Calculated properties

## Ca2O2Se2Zr (I4/mmm, No. 139)
mBEEF results
calculated energy gap: 2.60 eV